Simulation summary

| compound | space group | method | net magnetization [Bohr magnetons per atom] |
|---|---|---|---|
| Pt8Si | Cmmm | r²SCAN | 0.00 |
| K3PtH6 | Fm-3m | r²SCAN | 0.00 |
| Li2SiN2 | P-3m1 | HSE | 0.00 |
| Tl4BaV2O8 | Cm | r2SCAN+rVV10 | 0.00 |
| Ti6NiSbH | Pmm2 | r²SCAN | 0.00 |
| RbTe | Pbam | r²SCAN | 0.00 |
| BaSn5 | P6/mmm | GGA-PBEsol | 0.00 |
| BaAg4Sb2 | R-3m | r²SCAN | 0.00 |
| NiS | P4/nmm | r2SCAN+rVV10 | 0.00 |
| LiIrPtAl | F-43m | r²SCAN | 0.00 |
| Pd2B | P-3m1 | GGA-PBEsol | 0.00 |
| CaY2Al2 | Cmmm | r²SCAN | 0.00 |
| tetragonal YNbO4 | I41/a | r²SCAN | 0.00 |
| NaAuH3 | C2/m | r²SCAN | 0.00 |
| Ba3YSb2O9 | Immm | r²SCAN | 0.00 |
| orthorhombic HCl | - | r2SCAN+D4 | 0.00 |